Calculated properties

| formula | system | method | remark | result |
|---|---|---|---|---|
| the reaction SiH3N(CH3)2* → N(CH3)2* + SiH3* on Si-terminated C54-TiSi2(111) precovered with 10.3 Cl per nm² | 1.36 nm² cell | r²SCAN+rVV10//rev-vdW-DF2 | the same calculation in rev-vdW-DF2 missed its lab check on clean surfaces' barriers; the layer has a lower arrangement that the search missed; the barrier may be too high, as the path starts above the reactants' lowest state; the surface itself rearranges; counts from the reactant's rearranged layer; the top may be too high, as its layer is in a higher form than the reactant's; may include a further rebuilding of the surface; DFT didn't follow the whole path; it binds differently on the clean surface; the clean surface's value is doubtful | ΔΔE_TS (covered − clean, each vs. gas phase) 3.08 eV |
| NH2 adsorbed on Ge(110), with one H on each top Ge atom | coverage 0.74 per nm², intact | r²SCAN+rVV10 | not checked against measurements; at best metastable, as a reacted form is lower in r2SCAN+rVV10; a bond of the surface opens | binding energy to the surface (negative if bound) -0.99 eV |
| outward diffusion of P at the Si-terminated tetragonal MoSi2(112) surface | 1.2 P atoms/nm², from its most stable site 2.15 to 4.3 Å deep to that up to 2.15 Å deep | rev-vdW-DF2 | not checked against measurements; metastable, as a structure with a displaced host atom lies over 1 eV lower; the saddle leads to a state with a displaced host atom; not the effective barrier, as the route passes a lower minimum that would trap the atom | transition-state energy relative to the initial state, excluding zero-point energy 0.09 eV |
| amorphous ternary oxide containing indium and gallium in a mole ratio of 1 to 5 | In atom (bonded to 6 O; 3.59 Å from the defect) at an O vacancy (charge +2; the missing O was bonded to 3 Ga; nearest metals Ga at 1.9 Å, Ga at 2.2 Å, Ga at 2.8 Å, Ga at 3.0 Å and Ga at 3.3 Å) | r2SCAN | such values missed their lab check, which had only other elements; a learned potential made the glass; includes a lasting rearrangement of the glass | ¹¹⁵In NQCC (C_Q) -223 MHz; EFG asymmetry parameter η 0.35 |
| Cl_Si substitution at the coincidence-site-lattice interface between tetragonal MoSi₂(110) and bcc Ta(110) | substituting on the most compressed Si site, one solute atom per 1.06 nm², matched at 3:7 surface cells, rotated by 24.7°, Ta strained by 1.4% and -3.1% | r2SCAN | not checked against measurements; an idealized interface, with no sites tried inside the Ta | segregation energy relative to a substitutional site in bulk MoSi₂ (negative = favorable segregation) -0.67 eV |
| hydroxylated monoclinic HfO₂(1̄11) slab carrying 2.3 bridging and 2.3 terminal OH groups per square nanometer | band of the C-C stretch of CH3 bonded to C (2 modes per cell) at the reacting site after the step O-H* + GaEt3 → O-GaEt2* + C2H6, 1.3 nm² cell | r²SCAN+rVV10 | not checked against measurements; the product may have lower forms | IIR per cell (E ⊥ surface) 0.2 km/mol |
| TiF₃(C₂H₄)⁻ + F dissociation channel of electron attachment to an isolated TiF₄(C₂H₄) molecule | - | CCSD(T)//ωB97X-D3(BJ) | not checked against measurements; some of this molecule's thresholds have a large triples correction | thermodynamic threshold energy at 0 K 3.26 eV |
| H-terminated GaP(001)-(2×2) | neutral O atom on P's site, one H on each dimer, 1.18 nm² cell | rev-vdW-DF2//r²SCAN+rVV10 | r2SCAN+rVV10 missed its lab check; includes a rearrangement of the surface; the dopant has lost some of that site's bonds | segregation energy from the ninth atomic layer to the top atomic layer (a covered site) (negative if favourable) -1.07 eV; segregation energy from the ninth atomic layer to the top atomic layer (a threefold site next to one anion) (negative if favourable) -0.66 eV; layer-9-to-layer-5 segregation energy, counting atomic layers (negative means favourable) -0.22 eV |